dried a-SiO2 slab with a free OH coverage of 1.4 nm⁻² and strained Si exposed at the surface, C atom (in C3H8N; bonded to 2 H, N and C; one of 2 alike) of reacted Hf(NEtMe)4 (split into C6H16HfN2 (on O and Si) and 2 × C3H8N (on Si)), areal coverage of 0.69 per square nanometer by r2SCAN ΔSCF on r2SCAN+rVV10 geometries (remark: not checked against measurements; one small patch, and a learned potential made the glass; the surface is metastable, as it has a lower form; other products may be lower) -> XPS chemical shift of C 1s vs. C bonded to 2 H, N and C in Hf(NEtMe)4(g) 0.32 eV, initial-state part of the C 1s shift (relative to C bonded to 2 H, N and C in gaseous Hf(NEtMe)4) 0.87 eV, final-state (screening) part of the C 1s shift (relative to C bonded to 2 H, N and C in gaseous Hf(NEtMe)4) -0.55 eV
a-InGaZnO4 obtained at a quenching rate of 3 K ps⁻¹, O atom (bonded to 2 In and 1 Ga at 1.80 to 2.31 Å), quenched structure 1, no defects by LAK on r2SCAN geometries (remark: such values missed their lab check; a learned potential made the glass) -> nuclear quadrupole coupling constant C_Q of ¹⁷O 3.39 MHz
gas-phase dissociative ionization e⁻ + EtOH → CH3CHOH + H⁺ + 2 e⁻, parent molecule: ethanol by B2GP-PLYP-D3(BJ)//ωB97X-D3(BJ) (remark: this method's mean absolute error is over its lab check's limit) -> minimum energy thermochemically required for the reaction at 0 K 17.49 eV
elementary step H2* + Cl* → HCl* + H* on CoSi2(111) with Si termination by RPBE//rev-vdW-DF2 -> ETS − EIS, with the reactants adsorbed separately as the initial state 1.15 eV
monoclinic hafnium oxide (space group P2_1/c, No. 14), N_{O}–N_{O}, charge +2, at a 3-fold site of O, C1 symmetry, local vibrational mode: the only one, mainly a stretch of N-N by RPBE at r2SCAN's lattice (remark: its lab check passed, but had no case like this; the ground state's spin is unsure) -> harmonic vibrational wavenumber 1419 cm⁻¹
amorphous In-Ga-Zn oxide (In:Ga:Zn = 1:1:2), Zn atom (bonded to 4 O; 3.47 Å from the defect) at an O vacancy holding one H (charge +1; as H on metal; the missing O was bonded to 1 In and 3 Zn; nearest metals Zn at 1.8 Å, In at 2.1 Å, Zn at 2.3 Å, Zn at 2.5 Å and Zn at 3.6 Å) by HSE06 on r2SCAN geometries (remark: such values missed their lab check; a learned potential made the glass) -> QCC C_Q for Zn-67 -21.6 MHz
the aqueous equilibrium [WO3(OH)]⁻ + C4H6O6 ⇌ [WO2(C4H4O6)(OH)]⁻ + H2O, ligand, in any protonation state: L-tartrate by DLPNO-CCSD(T)/CBS//B3LYP-D4 plus ωB97M-V/SMD solvation with no outer waters (remark: not checked against measurements, and ωB97M-V/SMD's mean absolute error on binding constants is 8.1 log units) -> log_10 K (25 °C) 6.0
an isolated pair of neutral Cu and Ag atoms, lowest electronic state found, head-on collision, by centre-of-mass energy by scalar-relativistic Hartree-Fock (remark: not checked against measurements) -> distance of closest approach at 1000 eV 0.614 angstrom, distance of closest approach at 3000 eV 0.4438 angstrom